Computed values

Compound  Space group  System  Method  Result
In2S2Se  C2/c  -  HSE06  theoretical Eg (direct) 1.101 eV
Ba2Sr6Au (111)  Fm-3m  21.1 Å film  HSE06  theoretical band gap Eg 0.00 eV
sulphotsumoite (Bi3Te2S)  -  -  HISS+SOC  theoretical widest band gap in the vicinity of the Fermi level 0.376 eV; theoretical E_gap (HOMO-LUMO) 0.376 eV
ThIrAl  P31m  -  r2SCAN  lattice parameter a 7.186 angstrom; c lattice constant 4.157 angstrom
NaSr2Ta3O9  P-3m1  neutral Va_O (5-fold site), 30-atom cell, from the pure elements  r2SCAN  formation energy 6.92 eV
D019 Fe3Ga  P63/mmc  Cr substituting for Fe, 1 in 18  PET-OMat-S (machine-learned potential)  substitutional energy 0.62 eV
IrRh2CoAl4  R-3m  (10-10) surface, 3.6 Å film  r2SCAN  magnetic moment per atom 0.21 μB per atom
Ca6Mg2N  Fm-3m  neutral Va_N, 36-atom cell, from the pure elements  r2SCAN+D4  formation energy 3.17 eV
Hf2ZrS5Te  P1  -  PET-OMat-S+D3(BJ) (machine-learned potential)  atomic volume 23.3 Å^3/atom
Zr3Nb3Sn2Pb  P-62m  -  r2SCAN  atomic volume 21.5 Å^3/atom
L10 NiFe  P4/mmm  As substituting for Fe, 1 in 16  MACE-MPA-0 (machine-learned potential)  substitutional energy 0.06 eV
CaRhAsF  P4/nmm  -  PBEsol  c33 102.4 GPa; c44 46.36 GPa; ν (Hill average) 0.285; aggregate compressional wave velocity VP 4.883 km/s; S-wave velocity of the polycrystalline material 2.677 km/s; ΘD (elastic) 351.3 K